Computed values

At the HSE06 hybrid DFT level, Ba2Sr2Pd in #123 shows a mean density of states in a window of roughly ±0.4 eV centred on E_F of 0.674 states/eV per atom.